Relaxed structures from a DFT study of N on O's site near the interface of amorphous Al2O3 on amorphous InGaZnO4

They can include metastable forms and reference structures, such as a clean host or a free molecule. Learned potentials proposed many of the starting structures, and made any amorphous part.

A periodic cell (Al52Ga20In20NO157Zn20, charge +4, net moment 1 μB), relaxed in r2SCAN:
270
Lattice="11 0 0 0 11 0 0 0 25.6374" pbc="T T T"
O 7.605 9.474 0.291
Ga 8.299 3.68 0.358
O 0.374 9.848 0.371
Zn 7.035 0.295 0.562
In 2.556 3.827 0.609
In 3.546 7.157 0.64
Zn 3.591 0.637 0.69
O 5.708 7.207 0.826
O 1.407 7.482 0.906
In 10.88 6.05 1.029
In 9.425 9.039 1.091
Ga 5.798 5.295 1.164
O 8.919 5.257 1.162
O 5.994 3.285 1.31
O 3.905 5.288 1.434
O 9.059 2.595 1.704
Zn 10.964 2.867 1.689
O 0.432 0.977 1.804
O 3.083 2.134 1.841
Zn 1.456 9.146 1.914
N 3.853 10.023 2.062
O 0.922 4.471 2.184
O 6.283 0.402 2.305
O 3.384 8.673 2.278
O 9.709 7.445 2.549
Ga 6.025 2.131 2.686
O 9.018 10.363 2.707
O 6.458 5.635 2.983
Zn 8.613 5.689 3.066
O 3.684 10.693 3.146
Ga 10.541 0.237 3.18
Zn 8.936 2.756 3.605
O 1.205 6.847 3.601
O 0.562 9.65 3.551
Ga 2.941 1.937 3.671
Ga 1.502 4.996 3.882
O 4.71 2.655 3.973
Zn 5.057 4.688 4.016
Ga 10.746 7.906 4
In 7.423 10.787 4.042
O 7.268 2.023 4.138
Zn 3.006 7.357 4.066
O 6.005 9.252 4.229
O 1.818 3.172 4.447
O 9.512 4.41 4.365
In 6.378 7.293 4.373
O 3.346 5.44 4.484
O 10.257 1.391 4.61
O 8.226 6.812 5.101
O 2.789 0.694 5.155
Zn 1.566 10.014 5.154
In 4.462 10.294 5.194
O 3.014 8.71 5.372
Ga 5.827 2.432 5.539
Zn 0.072 3.174 5.548
O 6.422 4.201 5.523
O 0.908 5.108 5.772
O 10.692 8.197 5.786
O 5.997 0.633 5.87
O 8.414 10.175 5.864
O 5.296 6.804 6.05
In 8.47 4.853 6.136
In 2.757 4.304 6.409
In 9.752 0.638 6.613
O 4.349 2.954 6.78
Zn 0.32 6.581 6.809
In 8.776 8.19 6.761
O 0.728 10.737 6.784
Zn 2.231 1.135 6.979
O 9.535 2.851 6.981
Zn 5.671 5.195 7.103
O 1.391 2.846 7.19
In 3.821 7.721 7.17
O 4.549 9.847 7.264
O 9.518 6.185 7.495
O 1.688 7.641 7.738
In 6.64 10.608 7.68
O 3.841 5.512 7.911
Ga 0.785 9.28 7.927
O 7.274 4.586 8.029
O 7.167 8.589 8.037
O 8.505 0.511 8.31
Ga 4.432 2.368 8.529
O 10.083 8.967 8.533
O 6.099 1.671 8.629
In 7.982 2.628 8.641
O 3.269 0.916 8.704
In 0.153 3.184 8.835
Ga 3.934 10.035 9.047
Zn 8.617 5.545 9.145
O 4.158 8.149 9.223
O 0.022 1.136 9.265
O 1.968 9.724 9.348
O 9.388 3.835 9.746
Ga 4.066 5.381 9.782
Zn 2.019 7.719 9.8
O 5.665 10.274 9.825
In 6.319 8.093 9.895
Zn 1.691 0.533 9.975
O 4.236 3.491 9.992
O 1.596 4.044 10.011
Ga 9.893 8.013 10.117
In 9.498 0.235 10.332
O 8.29 7.068 10.302
O 0.293 6.944 10.46
Zn 6.147 1.023 10.602
O 7.962 1.661 10.646
O 5.456 6.265 10.632
O 2.878 6.364 10.861
Ga 2.778 3.101 11.162
O 9.686 9.425 11.306
O 2.161 1.434 11.555
In 1.058 5.357 11.683
In 9.103 2.932 11.843
Ga 4.258 7.405 11.812
O 3.367 9.189 11.866
O 5.923 8.42 12.088
O 5.154 1.171 12.212
Zn 8.173 6.452 12.178
O 10.138 0.964 12.338
O 10.965 3.59 12.33
O 8.135 4.658 12.484
Zn 4.951 10.253 12.504
O 2.758 4.197 12.584
Ga 0.886 1.325 12.905
Ga 9.839 9.158 13.148
Ga 2.18 9.232 13.245
O 8.396 7.931 13.349
O 0.541 8.317 13.395
O 3.818 6.904 13.479
Ga 5.881 2.078 13.615
O 0.246 5.676 13.617
O 7.772 2.223 13.68
Zn 4.143 4.921 13.651
O 1.555 10.852 13.837
O 5.815 3.912 13.87
Ga 6.679 8.451 13.859
Al 10.987 3.999 14.149
Al 7.676 4.123 14.109
O 6.234 10.22 14.098
O 0.69 2.348 14.382
Al 0.542 7.018 14.653
O 9.57 10.121 14.667
In 9.298 1.22 14.909
O 9.345 3.714 14.912
O 3.078 9.148 14.915
O 7.471 5.656 15.057
O 5.317 1.525 15.325
Al 3.707 7.46 15.274
O 5.747 7.641 15.308
O 1.996 6.734 15.528
O 4.151 5.682 15.597
Al 2.005 10.455 15.609
Al 6.17 0.003 15.684
O 10.198 7.323 15.718
O 3.042 3.42 15.752
Al 5.859 5.756 15.923
O 0.645 4.277 15.968
Al 1.374 2.517 16.081
Al 2.433 5.067 16.103
Al 8.615 6.577 16.144
O 7.8 0.402 16.248
Al 9.841 9.077 16.175
O 2.271 1.029 16.27
O 0.537 9.693 16.33
Al 4.587 2.813 16.392
O 8.164 8.359 16.359
O 10.533 1.906 16.604
Al 9.791 3.601 16.752
O 5.816 4.102 16.751
O 5.514 9.818 16.807
Al 6.513 8.3 16.971
O 8.93 5.176 17.223
O 8.1 2.836 17.33
O 3.91 7.718 17.288
O 6.705 6.448 17.405
O 2.75 10.206 17.63
Al 7.291 4.337 17.689
Al 7.886 1.183 17.837
O 4.302 1.997 17.914
O 2.445 5.262 17.851
Al 4.191 9.345 17.867
O 1.554 2.63 18.042
Al 1.016 9.636 18.046
Al 2.646 1.103 18.128
Al 2.724 6.911 18.359
O 10.345 3.568 18.547
O 10.162 9.149 18.451
Al 10.884 1.814 18.636
O 1.37 8.005 18.569
O 6.462 0.58 18.68
Al 1.159 4.328 18.72
O 0.892 0.238 18.823
O 9.317 0.835 18.794
O 6.708 8.547 18.752
O 0.133 5.788 18.961
Al 7.207 6.835 19.19
Al 9.462 5.101 19.253
O 8.948 6.899 19.316
Al 10.698 7.489 19.262
O 7.467 4.8 19.382
Al 5.102 1.583 19.486
O 4.535 9.402 19.649
Al 9.461 10.306 19.649
Al 6.361 10.037 19.812
O 3.349 0.942 19.875
O 3.459 6.748 19.953
O 0.465 1.947 20.446
O 1.927 4.252 20.385
O 5.948 6.442 20.393
O 5.957 2.874 20.492
O 7.979 10.177 20.522
Al 0.961 0.234 20.723
Al 4.828 7.816 20.715
Al 6.149 4.683 20.842
O 5.562 0.418 20.916
O 2.076 9.82 20.88
O 9.741 4.775 20.978
O 0.078 7.553 21
Al 3.761 10.546 20.957
Al 2.944 5.521 21.116
O 10.44 10.384 21.072
Al 1.306 3.015 21.503
O 6.146 8.831 21.526
Al 6.594 1.734 21.845
O 4.374 4.663 21.774
Al 0.017 5.852 21.818
Al 1.64 8.219 21.759
O 3.598 8.242 21.983
O 1.778 6.33 22.169
Al 7.56 9.662 22.157
O 8.265 2.413 22.288
Al 8.868 4.271 22.446
O 7.155 4.918 22.371
O 0.967 0.506 22.565
O 2.679 2.471 22.573
O 0.406 3.979 22.642
O 3.866 10.945 22.795
Al 10.575 10.267 22.866
O 7.011 0.172 23.038
Al 4.118 3.396 22.995
O 9.022 9.111 23.005
O 9.748 5.979 23.113
O 5.596 2.43 23.179
Al 2.449 0.846 23.342
O 0.723 8.893 23.262
Al 4.192 8.091 23.588
Al 6.504 5.8 23.773
Al 9.206 7.496 23.766
Al 5.366 10.927 23.764
Al 8.738 1.739 23.874
O 4.952 6.56 23.888
O 10.006 0.51 24.268
O 9.356 3.544 24.279
Al 0.157 3.852 24.337
O 7.53 7.182 24.266
O 5.399 9.222 24.321
O 2.836 8.272 24.693
O 4.056 3.474 24.789
O 2.186 0.493 25.026
Al 1.01 8.408 24.951
Al 5.745 2.716 25.065
O 6.65 4.604 25.125
O 7.528 2.001 25.183
O 1.066 5.07 25.203
O 10.216 7.685 25.223
O 5.221 0.881 25.28
Al 6.531 8.244 25.295
O 0.635 2.53 25.413
Al 0.48 0.691 25.592

A periodic cell (Al52Ga20In20NO157Zn20, charge +5), relaxed in r2SCAN:
270
Lattice="11 0 0 0 11 0 0 0 25.6374" pbc="T T T"
O 7.611 9.481 0.311
Ga 8.297 3.675 0.356
In 3.58 7.039 0.391
O 0.37 9.835 0.363
Zn 7.062 0.315 0.54
Zn 3.546 0.784 0.592
In 2.525 3.834 0.608
O 5.699 7.228 0.861
O 1.478 7.457 0.862
In 10.882 6.049 0.997
O 8.908 5.257 1.143
In 9.426 9.026 1.095
Ga 5.804 5.302 1.194
O 6.005 3.293 1.33
O 3.903 5.286 1.402
O 9.026 2.595 1.727
Zn 10.935 2.852 1.685
O 0.402 0.965 1.785
O 3.047 2.158 1.853
Zn 1.434 9.059 1.876
N 3.733 10.16 2
O 3.514 8.902 2.113
O 0.891 4.466 2.166
O 6.377 0.404 2.307
O 9.767 7.405 2.533
Ga 6.088 2.128 2.698
O 9.068 10.281 2.766
O 6.472 5.627 3.001
O 3.985 10.752 3.036
Zn 8.635 5.649 3.053
Ga 10.579 0.201 3.189
O 0.641 9.617 3.518
Zn 8.97 2.724 3.639
O 1.264 6.809 3.614
Ga 2.949 1.984 3.682
Ga 1.451 4.929 3.883
O 4.736 2.621 3.975
Ga 10.791 7.87 3.987
Zn 5.111 4.656 4.054
In 7.473 10.781 4.069
O 7.289 2.015 4.179
O 6.027 9.259 4.222
O 1.725 3.108 4.426
O 9.529 4.406 4.367
Zn 3.006 7.135 4.36
In 6.407 7.303 4.363
O 3.337 5.259 4.504
O 10.255 1.337 4.623
O 2.82 0.622 5.059
O 8.231 6.805 5.124
Zn 1.552 9.928 5.184
In 4.499 10.261 5.237
O 3.054 8.694 5.342
Ga 5.831 2.401 5.564
Zn 0.073 3.133 5.594
O 6.427 4.173 5.557
O 0.925 5.093 5.794
O 10.733 8.193 5.763
O 6.013 0.602 5.892
O 8.435 10.158 5.897
O 5.209 6.765 5.959
In 8.496 4.844 6.147
In 2.763 4.29 6.465
In 9.783 0.613 6.651
O 4.314 2.881 6.771
Zn 0.346 6.581 6.826
In 8.807 8.18 6.772
O 0.776 10.72 6.788
Zn 2.292 1.114 6.928
O 9.549 2.838 6.982
Zn 5.703 5.215 7.103
O 1.413 2.805 7.195
In 3.867 7.719 7.23
O 4.542 9.821 7.289
O 9.55 6.183 7.497
O 1.729 7.645 7.732
In 6.666 10.591 7.711
O 3.889 5.501 7.928
O 7.301 4.605 8.031
O 7.156 8.548 8.023
Ga 0.819 9.281 7.961
O 8.518 0.503 8.329
Ga 4.442 2.348 8.54
O 10.109 8.948 8.526
O 6.117 1.673 8.618
In 7.993 2.633 8.649
O 3.284 0.892 8.701
In 0.177 3.159 8.853
Ga 3.954 10.033 9.088
O 0.03 1.104 9.236
Zn 8.653 5.546 9.157
O 4.188 8.149 9.27
O 1.987 9.711 9.381
O 9.411 3.828 9.743
Ga 4.104 5.364 9.81
Zn 2.038 7.711 9.825
O 5.706 10.278 9.814
In 6.358 8.086 9.924
Zn 1.699 0.533 9.973
O 4.256 3.474 10
O 1.619 4.037 10.007
Ga 9.919 8.014 10.13
In 9.506 0.242 10.347
O 8.319 7.066 10.313
O 0.314 6.933 10.452
Zn 6.162 1.025 10.617
O 7.967 1.672 10.647
O 5.486 6.255 10.65
O 2.901 6.349 10.865
Ga 2.794 3.093 11.171
O 9.701 9.426 11.309
O 2.16 1.432 11.552
In 1.073 5.349 11.691
Ga 4.274 7.408 11.817
In 9.105 2.934 11.857
O 3.376 9.195 11.866
O 5.932 8.427 12.092
O 5.152 1.173 12.211
Zn 8.199 6.454 12.201
O 10.143 0.966 12.321
O 10.977 3.583 12.332
O 8.139 4.66 12.485
Zn 4.944 10.258 12.535
O 2.762 4.19 12.589
Ga 0.884 1.333 12.904
Ga 2.181 9.232 13.241
Ga 9.844 9.171 13.159
O 8.402 7.944 13.352
O 0.541 8.32 13.389
O 3.809 6.911 13.476
Ga 5.881 2.083 13.616
O 0.232 5.68 13.612
O 7.774 2.224 13.679
Zn 4.143 4.927 13.656
O 1.553 10.855 13.826
O 5.814 3.916 13.865
Ga 6.686 8.455 13.869
Al 7.67 4.13 14.111
O 6.231 10.223 14.103
Al 10.977 4.002 14.155
O 0.648 2.333 14.393
Al 0.532 7.023 14.65
O 9.566 10.13 14.677
In 9.297 1.227 14.922
O 9.333 3.724 14.916
O 3.077 9.157 14.911
O 7.463 5.667 15.054
O 5.308 1.53 15.321
Al 3.697 7.466 15.273
O 5.737 7.647 15.308
O 1.987 6.739 15.522
O 4.142 5.688 15.594
Al 1.996 10.463 15.597
Al 6.161 0.01 15.687
O 3.028 3.424 15.741
O 10.192 7.33 15.72
Al 5.849 5.763 15.921
O 0.636 4.28 15.96
Al 1.361 2.521 16.084
Al 2.423 5.072 16.096
Al 8.611 6.584 16.139
Al 9.835 9.082 16.194
O 7.79 0.412 16.251
O 2.259 1.033 16.265
O 0.538 9.695 16.322
Al 4.575 2.822 16.385
O 8.151 8.362 16.355
O 10.516 1.914 16.62
O 5.807 4.108 16.744
Al 9.776 3.612 16.756
O 5.507 9.826 16.811
Al 6.502 8.303 16.969
O 8.918 5.188 17.226
O 8.088 2.852 17.334
O 3.894 7.724 17.286
O 6.688 6.452 17.408
O 2.743 10.218 17.639
Al 7.275 4.353 17.689
Al 7.875 1.2 17.833
O 2.429 5.267 17.843
O 4.287 2.011 17.908
Al 4.178 9.35 17.862
O 1.542 2.635 18.04
Al 1.011 9.645 18.038
Al 2.634 1.111 18.123
Al 2.707 6.914 18.354
O 10.139 9.155 18.42
O 10.334 3.578 18.55
Al 10.864 1.819 18.629
O 1.356 8.014 18.57
O 6.447 0.604 18.677
Al 1.15 4.332 18.719
O 0.872 0.243 18.817
O 9.292 0.837 18.802
O 6.69 8.554 18.753
O 0.126 5.793 18.976
Al 7.196 6.842 19.186
Al 9.45 5.108 19.253
O 8.935 6.907 19.308
Al 10.684 7.495 19.252
O 7.449 4.809 19.387
Al 5.079 1.605 19.481
O 4.534 9.414 19.649
Al 9.429 10.295 19.634
Al 6.344 10.07 19.776
O 3.343 0.953 19.872
O 3.45 6.746 19.945
O 0.443 1.953 20.439
O 1.93 4.252 20.38
O 5.937 6.457 20.394
O 5.924 2.896 20.497
O 7.946 10.139 20.517
Al 0.924 0.238 20.71
Al 4.812 7.824 20.703
Al 6.134 4.703 20.843
O 5.559 0.427 20.915
O 2.057 9.838 20.875
Al 3.744 10.553 20.945
O 9.711 4.791 20.982
O 0.05 7.569 20.991
Al 2.926 5.531 21.119
O 10.406 10.381 21.058
Al 1.289 3.021 21.488
O 6.091 8.812 21.615
Al 1.616 8.226 21.741
Al 6.583 1.754 21.828
O 4.357 4.69 21.814
Al 10.991 5.867 21.808
O 3.564 8.245 21.953
O 1.749 6.341 22.16
Al 7.528 9.658 22.163
O 8.239 2.448 22.278
O 7.115 4.947 22.39
Al 8.836 4.302 22.452
O 0.924 0.506 22.552
O 2.661 2.458 22.554
O 0.399 3.987 22.631
Al 10.541 10.264 22.849
O 3.856 10.934 22.798
O 7.03 0.202 23.035
Al 4.094 3.381 22.987
O 8.995 9.113 23.013
O 9.726 5.986 23.116
O 5.566 2.401 23.179
O 0.693 8.899 23.242
Al 2.417 0.833 23.306
Al 4.215 8.224 23.538
Al 5.373 0 23.754
Al 8.712 1.742 23.849
Al 6.449 5.831 23.787
Al 9.183 7.5 23.773
O 4.898 6.649 23.972
O 9.979 0.516 24.268
O 9.342 3.554 24.274
Al 0.145 3.855 24.321
O 7.502 7.193 24.282
O 5.413 9.294 24.352
O 2.835 8.357 24.642
O 4.028 3.464 24.787
Al 1.015 8.429 24.918
O 2.143 0.501 24.991
Al 5.739 2.752 25.07
O 6.595 4.617 25.122
O 7.52 2.024 25.174
O 1.072 5.077 25.179
O 10.222 7.678 25.223
O 5.226 0.918 25.297
Al 6.517 8.267 25.315
O 0.613 2.541 25.415
Al 0.443 0.692 25.573

A periodic cell (Al52Ga20In20NO157Zn20, charge +3), relaxed in r2SCAN:
270
Lattice="11 0 0 0 11 0 0 0 25.6374" pbc="T T T"
O 7.615 9.471 0.277
Ga 8.294 3.693 0.361
O 0.37 9.869 0.35
Zn 7.037 0.291 0.552
In 2.563 3.816 0.613
Zn 3.587 0.551 0.731
In 3.521 7.189 0.717
O 5.69 7.197 0.795
O 1.385 7.528 0.932
In 10.895 6.062 1.055
In 9.433 9.041 1.097
Ga 5.785 5.288 1.151
O 8.934 5.263 1.165
O 5.978 3.272 1.289
O 3.897 5.286 1.433
O 9.063 2.599 1.69
Zn 10.969 2.878 1.7
O 0.435 0.983 1.802
O 3.089 2.122 1.828
Zn 1.49 9.257 1.896
N 3.962 10.037 2.092
O 0.934 4.478 2.187
O 6.312 0.417 2.292
O 3.334 8.692 2.3
O 9.725 7.453 2.55
Ga 6.012 2.132 2.682
O 9.019 10.374 2.695
O 6.459 5.608 2.954
Zn 8.606 5.712 3.074
Ga 10.535 0.249 3.182
O 3.652 10.73 3.182
Zn 8.922 2.768 3.593
O 1.234 6.853 3.606
O 0.561 9.672 3.553
Ga 2.943 1.906 3.661
Ga 1.531 5.008 3.884
O 4.705 2.654 3.971
Zn 5.047 4.684 3.998
Zn 3.053 7.403 4.014
Ga 10.784 7.919 3.99
In 7.418 10.787 4.034
O 7.261 2.033 4.132
O 6.02 9.254 4.262
O 1.834 3.175 4.434
O 9.511 4.41 4.361
In 6.332 7.279 4.359
O 3.362 5.46 4.503
O 10.25 1.408 4.603
O 8.2 6.805 5.077
O 2.766 0.717 5.188
Zn 1.579 10.038 5.153
In 4.459 10.315 5.179
O 3.002 8.715 5.387
Ga 5.83 2.441 5.535
Zn 0.075 3.183 5.526
O 6.413 4.213 5.517
O 0.903 5.104 5.764
O 10.682 8.195 5.779
O 6.006 0.651 5.887
O 8.414 10.184 5.861
In 8.454 4.859 6.122
O 5.332 6.83 6.102
In 2.759 4.303 6.401
In 9.741 0.647 6.606
In 8.754 8.189 6.729
O 4.358 2.963 6.788
Zn 0.31 6.578 6.791
O 0.711 10.744 6.793
Zn 2.214 1.14 6.998
O 9.537 2.853 6.992
Zn 5.662 5.196 7.107
O 1.385 2.856 7.193
In 3.804 7.725 7.157
O 4.55 9.864 7.265
O 9.503 6.192 7.485
O 1.669 7.632 7.746
In 6.637 10.615 7.672
O 3.826 5.511 7.917
Ga 0.771 9.273 7.914
O 7.262 4.579 8.033
O 7.178 8.61 8.049
O 8.503 0.517 8.32
Ga 4.425 2.371 8.531
O 10.072 8.973 8.534
In 7.975 2.629 8.637
O 3.258 0.923 8.718
O 6.089 1.667 8.654
In 0.136 3.194 8.823
Ga 3.926 10.037 9.04
Zn 8.605 5.55 9.13
O 4.147 8.147 9.218
O 0.011 1.159 9.322
O 1.959 9.723 9.343
O 9.376 3.844 9.753
Ga 4.056 5.382 9.779
Zn 2.008 7.715 9.789
In 6.301 8.093 9.878
O 5.638 10.269 9.863
Zn 1.684 0.525 9.98
O 4.226 3.491 10.001
O 1.58 4.042 10.016
Ga 9.882 8.016 10.107
In 9.478 0.23 10.337
O 8.278 7.072 10.297
O 0.28 6.951 10.474
Zn 6.134 1.034 10.601
O 5.444 6.264 10.638
O 7.956 1.66 10.662
O 2.867 6.366 10.863
Ga 2.764 3.098 11.16
O 9.689 9.424 11.315
O 2.152 1.429 11.565
In 1.05 5.357 11.677
In 9.099 2.944 11.833
Ga 4.25 7.401 11.809
O 3.364 9.185 11.87
O 5.921 8.41 12.093
O 5.146 1.174 12.219
Zn 8.147 6.452 12.158
O 10.958 3.589 12.333
O 10.11 0.966 12.412
O 8.126 4.661 12.489
Zn 4.966 10.248 12.467
O 2.75 4.195 12.585
Ga 0.882 1.324 12.913
Ga 9.837 9.141 13.151
Ga 2.183 9.232 13.249
O 8.393 7.916 13.354
O 0.545 8.313 13.404
O 3.816 6.904 13.481
Ga 5.87 2.082 13.618
Zn 4.138 4.922 13.643
O 0.26 5.672 13.623
O 7.757 2.229 13.69
O 1.551 10.848 13.847
O 5.806 3.916 13.88
Ga 6.676 8.446 13.855
Al 10.996 3.997 14.148
Al 7.675 4.117 14.11
O 6.238 10.216 14.092
O 0.731 2.367 14.38
Al 0.549 7.014 14.657
O 9.57 10.099 14.673
In 9.301 1.204 14.87
O 9.353 3.711 14.906
O 3.078 9.144 14.921
O 7.473 5.645 15.065
O 5.315 1.519 15.33
Al 3.709 7.456 15.275
O 5.75 7.634 15.309
O 1.999 6.733 15.539
O 4.151 5.679 15.6
Al 2.006 10.451 15.613
O 10.204 7.314 15.723
Al 6.174 10.997 15.677
O 3.046 3.417 15.763
Al 5.859 5.747 15.923
O 0.648 4.276 15.979
Al 1.38 2.514 16.082
Al 2.436 5.064 16.108
Al 8.62 6.569 16.142
O 7.805 0.399 16.235
Al 9.846 9.067 16.179
O 2.275 1.024 16.275
O 0.54 9.687 16.336
Al 4.59 2.807 16.398
O 8.169 8.347 16.366
O 10.536 1.898 16.588
Al 9.793 3.591 16.744
O 5.816 4.096 16.758
O 5.518 9.812 16.802
Al 6.516 8.292 16.969
O 8.932 5.169 17.223
O 8.102 2.831 17.326
O 3.917 7.714 17.291
O 6.703 6.44 17.408
O 2.755 10.2 17.634
Al 7.295 4.332 17.689
Al 7.891 1.175 17.826
O 4.305 1.99 17.918
O 2.452 5.258 17.857
Al 4.198 9.342 17.868
O 1.556 2.626 18.043
Al 2.649 1.098 18.132
Al 1.022 9.63 18.051
Al 2.73 6.908 18.36
O 10.345 3.56 18.543
O 10.166 9.145 18.456
Al 10.888 1.809 18.633
O 1.373 7.997 18.566
O 6.469 0.571 18.674
Al 1.157 4.325 18.716
O 6.715 8.542 18.748
O 0.896 0.235 18.821
O 9.322 0.829 18.786
O 0.13 5.784 18.945
Al 7.209 6.831 19.19
Al 9.463 5.095 19.251
O 8.949 6.894 19.319
Al 10.701 7.483 19.262
O 7.474 4.792 19.381
Al 5.109 1.573 19.487
O 4.539 9.395 19.648
Al 9.468 10.305 19.651
Al 6.366 10.027 19.815
O 3.349 0.934 19.876
O 3.462 6.748 19.956
O 0.468 1.946 20.444
O 1.918 4.254 20.383
O 5.949 6.433 20.387
O 5.969 2.862 20.487
O 7.986 10.182 20.522
Al 0.971 0.234 20.723
Al 4.834 7.809 20.723
Al 6.151 4.673 20.841
O 5.563 0.408 20.908
O 2.077 9.811 20.87
O 9.753 4.767 20.974
O 0.088 7.545 20.997
Al 3.763 10.535 20.96
Al 2.947 5.515 21.111
O 10.447 10.386 21.072
Al 1.305 3.014 21.506
O 6.162 8.824 21.506
O 4.376 4.645 21.747
Al 0.026 5.847 21.823
Al 1.647 8.218 21.764
Al 6.596 1.722 21.852
O 3.605 8.251 21.987
O 1.789 6.328 22.169
Al 7.564 9.659 22.157
O 8.271 2.402 22.285
Al 8.875 4.265 22.443
O 7.167 4.91 22.361
O 0.982 0.507 22.558
O 2.684 2.478 22.568
O 0.413 3.985 22.646
O 3.866 10.947 22.789
Al 10.584 10.273 22.869
O 6.992 0.157 23.032
Al 4.125 3.401 22.994
O 9.029 9.112 23
O 9.751 5.984 23.105
O 5.601 2.436 23.174
Al 2.459 0.857 23.346
O 0.733 8.896 23.262
Al 4.186 8.047 23.598
Al 6.524 5.792 23.767
O 4.966 6.523 23.817
Al 9.211 7.499 23.768
Al 5.356 10.903 23.771
Al 8.752 1.756 23.879
O 10.014 0.522 24.253
O 9.358 3.554 24.268
Al 0.159 3.873 24.346
O 7.535 7.184 24.261
O 5.39 9.196 24.311
O 2.832 8.226 24.697
O 4.06 3.479 24.782
O 2.193 0.512 25.025
Al 1.009 8.408 24.958
Al 5.736 2.695 25.067
O 6.666 4.607 25.125
O 7.53 2 25.173
O 1.07 5.085 25.21
O 10.22 7.691 25.219
O 5.211 0.867 25.274
Al 6.533 8.242 25.295
O 0.629 2.543 25.411
Al 0.487 0.707 25.591
